First-principles data

We ran r2SCAN on the point defect O_Sb in zincblende GaSb (total magnetization (μB): 1 for q = 0, 0 for q = -1, metastable minimum for q = -1) (remark: one charge is never the lowest (negative U); such values missed their lab check) and found that its relaxation energy (charge 0, from the geometry of charge -1) is 0.25 eV, its Huang Rhys factor (charge 0, from the geometry of charge -1) is 26, its effective phonon energy (charge 0, along the 0/-1 configuration coordinate) is 9 meV, its relaxation energy (charge -1, from the geometry of charge 0) is 0.18 eV, its Huang Rhys factor (charge -1, from the geometry of charge 0) is 18 and its effective phonon energy (charge -1, along the 0/-1 configuration coordinate) is 10 meV.